Calculations on interstitial silver in InAs with HSE06 yield a r_min(Ag–As), charge state q = +1 of 2.69 Å.